Benchmark for YbNi4Au (F-43m)

Lattice constant a. Measurements give 6.952 Å (MgSnCu4 type, X-ray diffraction) and 6.969 Å (MgSnCu4 type, X-ray powder diffraction). Calculations give 6.84 Å with DFT-PBEsol.